We ran r2SCAN molecular dynamics on one impact of a neutral 50 eV Xe atom on uncovered (-111) face of HfO2 in the monoclinic phase (normal impact, aimed 0.1 Å from the top Hf atom, perpendicular distances of the path 1.69 Å to O level with the top and 0.10 Å to Hf 0.9 Å below the top, slab temperature 0 K) (remark: one trajectory, not a mean) and found that its end-of-run kinetic energy of the non-escaping atoms at t = 484 fs is 13.45 eV, its ΔPE at the last time step (484 fs) is 15.22 eV and its cumulative energy removed by heat-bath damping at the end of the run (t = 484 fs) is 18.31 eV.